DFT results

## Si₂CGe(100) (space group Pmn2₁), 8.5 Å thick
PBEsol results
ionization potential (IP): 4.8 eV